Calculated properties

When Ti3Ru4Ir2Al3 [P-3m1] is calculated with MACE-MPA-0 (machine-learned potential) (remark: without LO-TO splitting), the highest zone-center phonon is 325 cm⁻¹.